gas-phase dissociative ionization e⁻ + ZnEt2(OH2) → ZnEt2⁺ + H2O + 2 e⁻; B2GP-PLYP-D3(BJ)//ωB97X-D3(BJ) (remark: not checked against measurements); thermochemical onset at 0 K 8.28 eV
Ru(0001)-p(2×2)-O (θ = 1/4, hcp sites), C atom (bonded to H and 2 C, and to Ru of the surface) of intact adsorbed Pt(MeCp)Me3, areal coverage of 0.99 per square nanometer; r²SCAN ΔSCF on r²SCAN+rVV10 geometries (remark: not checked against measurements; partly dissociated, with a bond stretched by over 18%); core-level C 1s binding-energy shift (relative to C bonded to H, 2 C and Pt in gaseous Pt(MeCp)Me3, 1.41, 1.43 and 2.33 Å from its heavy neighbours, after adding the adsorbate-free surface's work function) -1.66 eV; initial-state part of the C 1s shift (relative to C bonded to H, 2 C and Pt in gaseous Pt(MeCp)Me3, 1.41, 1.43 and 2.33 Å from its heavy neighbours, after adding the adsorbate-free surface's work function) 0.58 eV; final-state (screening) part of the C 1s shift (relative to C bonded to H, 2 C and Pt in gaseous Pt(MeCp)Me3, 1.41, 1.43 and 2.33 Å from its heavy neighbours, after adding the adsorbate-free surface's work function) -2.24 eV
Mo(110)-(2×1) with 0.5 ML of O in threefold hollow sites, Al atom (bonded to 3 Cl, and to O of the surface) of intact adsorbed AlCl3, areal coverage of 0.89 per square nanometer; RPBE ΔSCF on r²SCAN+rVV10 geometries (remark: not checked against measurements; at best metastable, as a reacted form is lower); ΔBE(Al 2p3/2) vs. Al bonded to 3 Cl in gas-phase AlCl$_3$, after adding the work function Φ of the adsorbate-free surface -2.51 eV
amorphous 2:1:1 indium-gallium-zinc oxide, O atom (bonded to 2 In and 1 Zn; 3.81 Å from the defect) at interstitial H (charge -1; as a hydroxyl; nearest metals Ga at 2.4 Å, Zn at 2.6 Å, Ga at 2.6 Å, Ga at 2.6 Å and In at 2.9 Å); LAK on r²SCAN geometries (remark: such values missed their lab check; a learned potential made the glass; the structure isn't a minimum in HSE06; metals trap two of the electrons, and in HSE06 such forms are almost never as stable as charge +1; includes a lasting rearrangement of the glass); oxygen-17 quadrupolar coupling C_Q 4.82 MHz
amorphous Si$_3$N$_4$ surface with 4.3 NH$_2$ nm⁻² and 4.3 NH nm⁻², isopropoxodimethylaluminium adsorbed, 1.16 nm² supercell, gas pressure 10 Pa; transition-state theory on optB88-vdW//r²SCAN+rVV10 (remark: not checked against measurements; one patch of a glass that a learned potential made; the slab has a lower form); log10(θ) at adsorption-desorption equilibrium for the intact molecule, 250 °C, reactions ignored 0.0
reaction of the SiO$_2$ model cluster SiF$_3$-OSi(OH)$_3$ with OH⁻ and N(CH$_3$)$_4$⁺ in water that breaks the Si–O bond, 1 M pre-complexed etchant, +3 explicit H2O, associative route, alternative to the lowest route found; LC-ωPBE-D3(BJ)/SMD//B3LYP-D4 (remark: this method missed its lab check); activation free energy at 25 °C (largest rise from the reactants or any earlier minimum) 67.2 kJ mol⁻¹
In-Ga-O in the amorphous phase (In:Ga at. ratio 1:2), O atom (bonded to 1 In and 2 Ga; 2.72 Å from the defect) at an O vacancy holding one H (charge -1; as H on metal; the missing O was bonded to 4 In; nearest metals In at 2.0 Å, In at 2.1 Å, In at 2.2 Å, In at 2.8 Å and Ga at 3.3 Å); LAK on r²SCAN geometries (remark: such values missed their lab check; a learned potential made the glass; metals trap two of the electrons, and in HSE06 such forms are almost never as stable as charge +1; the sign means little, as η is near 1); oxygen-17 quadrupolar coupling C_Q -4.21 MHz
t-Hf$_{0.5}$Zr$_{0.5}$O$_2$ (110) slab in vacuum (P42/nmc, 4 cation layers), indices based on a 3.6 × 3.6 × 5.2 Å unit cell, layered Hf/Zr ordering, 2 adsorbed H$_2$O per face, 26 Å² surface cell; r²SCAN on r²SCAN+rVV10 geometries (remark: not checked against measurements); E$_{form}$ from bulk monoclinic P21/c and free molecular H$_2$O at 0 K 4.2 meV per cation; bulk energy difference ΔE, parent phase minus monoclinic (P21/c) phase 114.1 meV per cation
gas-phase reaction AlH3(NEtMe2) → AlH3 + NEtMe2; PBE0-D3(BJ); reactant Al-N distance to the leaving group 2.060 angstrom; total Wiberg-Mayer bond order to the dissociating ligand 0.42; relaxed force constant of the cleaved bond, before cleavage 115 N/m; net Bader charge on the leaving group in the reactant 0.00 e; unrelaxed electronic dissociation energy 171 kJ mol⁻¹
Ga$_2$O$_3$ in the amorphous phase, O atom (bonded to 3 Ga; 3.74 Å from the defect) at an O vacancy holding one H (charge -1; as H on metal; the missing O was bonded to 3 Ga; nearest metals Ga at 1.7 Å, Ga at 1.8 Å, Ga at 2.5 Å, Ga at 3.0 Å and Ga at 3.7 Å); LAK on r²SCAN geometries (remark: such values missed their lab check; a learned potential made the glass; metals trap two of the electrons, and in HSE06 such forms are almost never as stable as charge +1); oxygen-17 quadrupolar coupling C_Q 3.21 MHz
In-Ga-O in the amorphous phase (In:Ga at. ratio 3:1), O atom (neighbours Ga at 1.86 Å (which has 3 O), In at 2.21 Å (6 O), In at 2.27 Å (5 O); 3.04 Å from the defect) at an O vacancy (charge +1; the missing O was bonded to 2 In and 1 Ga; nearest metals Ga at 1.8 Å, In at 2.5 Å, In at 2.6 Å, Ga at 2.9 Å and In at 3.6 Å); LAK on r²SCAN geometries (remark: a learned potential made the glass; it may ionize in a larger cell; this form is never the stable one in HSE06); s-orbital spin population in the atom's PAW sphere 0.005 electrons; spin-up minus spin-down p occupancy of the atom's PAW sphere 0.063 electrons
amorphous HfO2 with 6.7 OH per nm², trichloro(cyclopentadienyl)hafnium adsorbed on a full inhibitor layer of bis(dimethylamino)dimethylsilane (bound by SiMe2(NMe2)2 + H* → SiC4H12N* + C2H7N; 1.7 per nm²), less one molecule per cell,, 1.19 nm² cell; r²SCAN+rVV10 (remark: one patch of a glass that a learned potential made); nearest-neighbor distance from the molecule's Cl to surface H 2.10 angstrom; nearest-neighbor distance from the molecule's Cl to surface Hf 3.04 angstrom; nearest-neighbor distance from the molecule's Hf to surface O 2.02 angstrom; Δz of the precursor's Hf from the undisturbed layer's top heavy atom, positive above it -3.0 angstrom; net Bader charge on the adsorbed molecule -0.15 e
initially bare bixbyite In2O3(111), after adsorbing 3.4 HBr per nm², 1.78 nm² cell; r²SCAN+rVV10; valence band edge of the top half of the slab, referenced to the vacuum level -7.20 eV; LUMO energy of the top half of the slab with respect to the vacuum level -5.84 eV
process e⁻ + Co(CO)(NO)(OH$_2$) → Co(CO)(NO)⁻ + H$_2$O (DEA, gas phase); PBE0-D3(BJ)//ωB97X-D3(BJ) (remark: not checked against measurements); thermochemical onset at 0 K -0.80 eV
cleavage of iodine from surface-bound SiH$_2$I$_2$, with SiH$_2$I and I both staying adsorbed, on Mo$_3$Si(110) terminated by silicon; rev-vdW-DF2 (remark: it probably has a faster way to split); r(Si···I) of the scissile bond in the transition structure 2.93 angstrom; ν‡ (magnitude of the imaginary frequency, fixed slab) 44 cm^-1; net adsorbate charge at the transition state from Bader analysis -0.55 e; ZPVE correction to the forward barrier height -0.02 eV
Ti2N in P42/mnm, Al migration by the vacancy mechanism, on Ti's site, paired with a vacancy of Ti; PBEsol on r²SCAN geometries (remark: not checked against measurements; activation energies built on it missed their lab check); migration energy for three-dimensional diffusion 2.37 eV; highest transition-state energy among the impurity hops, referenced to the ground-state impurity–vacancy complex 0.93 eV